Computed values

HSE06 on r2SCAN geometries gives a Ga atom (neighbours O at 1.86, 1.88, 1.89 and 1.89 Å; H at 2.06 Å; nearest metal Ga at 3.13 Å; 2.06 Å from the defect) at an O vacancy with one H 3.7 Å away (charge 0; as H on metal; the missing O was bonded to 3 Ga; the metals nearest to the vacant site are Ga at 1.8 Å, Ga at 1.9 Å, In at 2.7 Å, Ga at 2.9 Å and Ga at 3.8 Å) in amorphous In-Ga mixed oxide with a molar In-to-Ga ratio of 1:2 (remark: a learned potential made the glass; this form is never the stable one in HSE06) a net s spin on the atom (in its PAW sphere) of 0.008 electrons, a net p spin on the atom (in its PAW sphere) of 0.008 electrons and a net d spin on the atom (in its PAW sphere) of 0.001 electrons.
LAK on r2SCAN geometries predicts that an O atom (neighbours In at 2.04 Å (which has 5 O), In at 2.13 Å (5 O), In at 2.30 Å (6 O); 3.77 Å from the defect) at an O vacancy holding one H (charge 0; as H on metal; the missing O was bonded to 3 In; nearest metals Ga at 2.0 Å, In at 2.3 Å, In at 2.3 Å, In at 2.6 Å and In at 3.7 Å) in amorphous In-Ga-Zn-O (In:Ga:Zn = 4:1:1) (remark: a learned potential made the glass; the structure isn't a minimum in HSE06; it may ionize in a larger cell; this form is never the stable one in HSE06) has a net s spin on the atom (in its PAW sphere) of 0.006 electrons and a net p spin on the atom (in its PAW sphere) of 0.079 electrons.
LAK on r2SCAN geometries gives an In atom (neighbours O at 2.09, 2.09, 2.10, 2.16 and 2.21 Å; nearest metal Zn at 3.09 Å; 4.26 Å from the defect) at an O vacancy with one H 3.0 Å away (charge 0; as H on metal; the missing O was bonded to 2 In, 1 Ga and 1 Zn; the metals nearest to the vacant site are In at 2.0 Å, In at 2.1 Å, In at 2.5 Å, Zn at 2.6 Å and Ga at 3.2 Å) in amorphous In-Ga-Zn-O (In:Ga:Zn = 3:1:1) (remark: a learned potential made the glass; this form is never the stable one in HSE06) a net s spin on the atom (in its PAW sphere) of 0.001 electrons, a net p spin on the atom (in its PAW sphere) of 0.001 electrons and a net d spin on the atom (in its PAW sphere) of 0.000 electrons.
r2SCAN gives a Ga atom (neighbours O at 1.84, 1.84, 1.88 and 2.11 Å; H at 1.90 Å; nearest metal Zn at 2.94 Å; 1.9 Å from the defect) at an O vacancy holding one H (charge 0; as H on metal; the missing O was bonded to 1 In, 1 Ga and 2 Zn; nearest metals In at 1.6 Å, Zn at 2.3 Å, Zn at 2.4 Å, Ga at 2.4 Å and Ga at 3.5 Å) in amorphous In-Ga-Zn-O (In:Ga:Zn = 1:1:2) (remark: a learned potential made the glass; this form is never the stable one in HSE06) a net s spin on the atom (in its PAW sphere) of 0.005 electrons, a net p spin on the atom (in its PAW sphere) of 0.014 electrons and a net d spin on the atom (in its PAW sphere) of 0.009 electrons.
HSE06 on r2SCAN geometries gives a Ga atom (neighbours O at 1.83, 1.87 and 1.88 Å; H at 1.61 Å; nearest metal In at 3.01 Å; 1.61 Å from the defect) at an O vacancy holding one H (charge 0; as H on metal; the missing O was bonded to 2 Ga and 1 Zn; nearest metals Ga at 1.7 Å, Zn at 1.9 Å, Ga at 2.3 Å, Zn at 3.0 Å and In at 3.4 Å) in amorphous In-Ga-Zn oxide (In:Ga:Zn = 2:1:2) (remark: a learned potential made the glass; it may ionize in a larger cell; this form is never the stable one in HSE06) a net s spin on the atom (in its PAW sphere) of -0.001 electrons, a net p spin on the atom (in its PAW sphere) of 0.006 electrons and a net d spin on the atom (in its PAW sphere) of 0.007 electrons.
HSE06 on r2SCAN geometries predicts that a Ga atom (neighbours O at 1.84, 1.92 and 1.93 Å; nearest metal Ga at 2.85 Å; 3.09 Å from the defect) with the most spin in its sphere at an O vacancy holding one H (charge 0; as H on metal; the missing O was bonded to 1 In and 2 Ga; nearest metals Ga at 1.8 Å, Ga at 2.3 Å, Ga at 3.1 Å, In at 3.4 Å and Ga at 3.5 Å) in amorphous In-Ga-Zn-O (In:Ga:Zn = 1:2:1) (remark: a learned potential made the glass; this form is never the stable one in HSE06) has a net s spin on the atom (in its PAW sphere) of 0.212 electrons, a net p spin on the atom (in its PAW sphere) of 0.134 electrons and a net d spin on the atom (in its PAW sphere) of 0.004 electrons.
r2SCAN predicts that an O atom (neighbours Zn at 2.01 Å (which has 4 O), In at 2.07 Å (6 O), In at 2.16 Å (4 O); 3.63 Å from the defect) at an O vacancy holding one H (charge 0; as H on metal; the missing O was bonded to 3 In; nearest metals In at 2.3 Å, In at 2.3 Å, In at 3.0 Å, Zn at 3.2 Å and Ga at 3.2 Å) in reduced-density amorphous InGaZnO4 (ρ = 4.75 g cm⁻³) (remark: a learned potential made the glass; this form is never the stable one in HSE06) has a net s spin on the atom (in its PAW sphere) of 0.008 electrons and a net p spin on the atom (in its PAW sphere) of 0.086 electrons.
r2SCAN gives an H atom (neighbours Ga at 1.73 Å (which has 3 O), In at 1.91 Å (3 O); nearest O at 2.58 and 2.66 Å) at an O vacancy holding one H (charge 0; as H on metal; the missing O was bonded to 2 In and 1 Ga; nearest metals In at 1.7 Å, Ga at 2.0 Å, In at 2.2 Å, Zn at 3.8 Å and In at 3.9 Å) in amorphous In-Ga-Zn-O (In:Ga:Zn = 2:1:1) (remark: a learned potential made the glass; it may ionize in a larger cell; this form is never the stable one in HSE06) a net s spin on the atom (in its PAW sphere) of 0.057 electrons.